TASK run on La2Te2S (space group R-3m) finished: hole conductivity effective mass (directional harmonic mean) = 1.297 m_e
DFT (LDA) run on Se4V3 (space group P-1, no. 2) finished: net magnetization = 0.00 Bohr magnetons per atom
PET-OMat-S (machine-learned potential) run on NpSb2 (space group P4/nmm, no. 129) (remark: not the ground state) finished: formation energy from the elements = -0.24 eV/atom
MACE-MPA-0 (machine-learned potential) run on AlMg6Zn (space group Cmmm, no. 65), atomic ordering with Cmmm symmetry finished: formation energy from the elements = -0.01 eV/atom